Calculated properties

Calculations on I4mm Pb2ZrTiO6(110) [perovskite (100)] on R-3m KYS2(10-14) with r²SCAN+rVV10 with HSE06 band edges yield a valence band offset (film relative to the substrate) of -1.03 eV.

Calculations on magnesium aluminate (111) [Fd$\bar{3}$m]/AgScO$_{2}$(0001) [R$\bar{3}$m] with r²SCAN+rVV10 with HSE06 band edges yield a valence band offset (film relative to the substrate) of -0.614 eV and a conduction band offset (film relative to the substrate) of 3.13 eV.

With r²SCAN+rVV10 with HSE06 band edges, we obtain for P21/c Ba2Bi2O5(100) on Pnma BiCuS2(001) a valence band offset (film relative to the substrate) of -0.386 eV and a conduction band offset (film relative to the substrate) of 1.14 eV.

With r²SCAN+rVV10 with HSE06 band edges, we obtain for yttrium orthosilicate (20$\bar{1}$) [C2/c]/CuBS$_{2}$(110) [I$\bar{4}$2d] a valence band offset (film relative to the substrate) of -2.33 eV and a conduction band offset (film relative to the substrate) of 1.50 eV.

Calculations on Pm-3m Ca3PN(110) on I4/mmm Na2HgO2(110) with r²SCAN+rVV10 with HSE06 band edges yield a valence band offset (film relative to the substrate) of 2.78 eV and a conduction band offset (film relative to the substrate) of 1.60 eV.

Calculations on P63/mmc MoTe2(0001) on F-43m GaSb(110) with r²SCAN+rVV10 with HSE06 band edges yield a valence band offset (film relative to the substrate) of -0.507 eV and a conduction band offset (film relative to the substrate) of 0.0874 eV.

With r²SCAN+rVV10 with HSE06 band edges, we obtain for bismuth oxytelluride (112) [I4/mmm]/molybdenum diselenide (0001) [P6$_{3}$/mmc] a valence band offset (film relative to the substrate) of 0.671 eV and a conduction band offset (film relative to the substrate) of -0.529 eV.

Calculations on K$_{2}$MgH$_{4}$(001) [I4/mmm]/indium monoselenide (0001) [R3m] with r²SCAN+rVV10 with HSE06 band edges yield a valence band offset (film relative to the substrate) of 0.865 eV and a conduction band offset (film relative to the substrate) of 4.34 eV.

With r²SCAN+rVV10 with HSE06 band edges, we obtain for Fm-3m RbCl(100) on P42/mnm ZnSb2O6(100) a valence band offset (film relative to the substrate) of -0.294 eV and a conduction band offset (film relative to the substrate) of 3.19 eV.

With r²SCAN+rVV10 with HSE06 band edges, we obtain for indium monosulfide (010) [Pnnm]/aluminum arsenide (110) [F$\bar{4}$3m] a valence band offset (film relative to the substrate) of -0.0923 eV and a conduction band offset (film relative to the substrate) of -0.184 eV.

With r²SCAN+rVV10 with HSE06 band edges, we obtain for NbBO$_{4}$(100) [I4$_{1}$/amd]/SrTa$_{4}$O$_{11}$(10$\bar{1}$2) [P6$_{3}$22] a valence band offset (film relative to the substrate) of -0.0599 eV and a conduction band offset (film relative to the substrate) of -0.669 eV.

Calculations on sodium chloride (100) [Fm$\bar{3}$m]/Rb$_{2}$PtS$_{2}$(011) [Immm], fit 3 with r²SCAN+rVV10 with HSE06 band edges yield a valence band offset (film relative to the substrate) of -3.80 eV and a conduction band offset (film relative to the substrate) of 0.471 eV.

Calculations on sodium iodide (110) [Fm$\bar{3}$m]/molybdenum diselenide (0001) [P6$_{3}$/mmc] with r²SCAN+rVV10 with HSE06 band edges yield a valence band offset (film relative to the substrate) of -0.594 eV and a conduction band offset (film relative to the substrate) of 2.47 eV.

With r²SCAN+rVV10 with HSE06 band edges, we obtain for silicon disulfide (110) [Ibam]/cadmium selenide (10$\bar{1}$0) [P6$_{3}$mc] a valence band offset (film relative to the substrate) of -0.853 eV and a conduction band offset (film relative to the substrate) of 1.57 eV.

With r²SCAN+rVV10 with HSE06 band edges, we obtain for InGaN$_{2}$(100) [Pmc2$_{1}$] [wurtzite (11-20)]/TlAsS$_{2}$(001) [P2$_{1}$/c] a valence band offset (film relative to the substrate) of -0.571 eV and a conduction band offset (film relative to the substrate) of -1.13 eV.

With r²SCAN+rVV10 with HSE06 band edges, we obtain for BaHfN$_{2}$(001) [P4/nmm]/strontium zirconate (010) [Pnma] a valence band offset (film relative to the substrate) of 1.80 eV and a conduction band offset (film relative to the substrate) of -1.36 eV.